DFT results

HSE06 gives ZnAu₂SiSe₂S₂ in C2, #5 (remark: doubtful: it relaxed to a cell whose proportions differ from the given one's by over 8%) an E_f of -0.4 eV/atom.